Calculated properties

hexagonal hafnium cobalt arsenide (Hf6CoAs2) [P-62m] was studied in DFT (r2SCAN), where its mean atoms-in-molecules (AIM) charge on Hf equals 0.97 e, its mean atoms-in-molecules (AIM) charge on Co equals -2.10 e and its mean atoms-in-molecules (AIM) charge on As equals -1.87 e.
triclinic C15H19CoO [P-1] was studied in r2SCAN+rVV10, where its cell volume per atom equals 8.7 A^3/atom.